α-cristobalite SiO2(101) with 4.9 single silanols per nm², band of the Si-O stretch of O bonded to Ru and Si (mixed with the bend of OH bonded to Ru and Si; one mode per cell) at the reacting site after the step O-Ru(EtCp)* + N2H4 → O-Ru(NHNH2)* + EtCpH (earlier: Ru(EtCp)(dmpd) binds at O-H and loses dmpd as Hdmpd; dmpd = 2,4-dimethylpentadienyl), 1.6 nm² cell
functional: r2SCAN+rVV10
remark: the product may have lower forms
mean bond length ⟨r⟩ of the stretching bonds: 1.585 Å
Cartesian interatomic force constant along the bond: 31.1 eV/Å²
proportion of the band due to the named motion: 55 %